{"formula": "bare Co(0001)", "case": "surface Co atom (bonded to 9 Co, and to C and O of the adsorbate; level with the adsorbate-free surface's top heavy atom; one of 2 alike) beside intact adsorbed CoCp(CO)2, coverage 1.19 per nm²", "xc": "RPBE ΔSCF on r2SCAN+rVV10 geometries", "remark": "its lab check passed, but had no case like this; about the mean of a spin-split line", "Co 2p3/2 relative binding energy (substrate line set to zero) [eV]": -0.08}